r2SCAN run on Ni9Sr2Y in R-3m, no. 166 finished: nearest neighbours (Ni–Ni) = 2.38 Å, nearest neighbours (Y–Ni) = 2.88 Å, nearest neighbours (Sr–Ni) = 2.95 Å